Calculated properties

SnSb (space group Pmna, no. 53) by PBEsol -> electronic DOS in a window of about ±0.2 eV centered on the Fermi energy 0.503 states/eV per atom